{"formula": "Zr diffusion in bulk fcc Rh", "xc": "DFT (r2SCAN)", "remark": "this method missed its lab check", "Em of the Zr–vacancy complex on Rh sites [eV]": 1.81}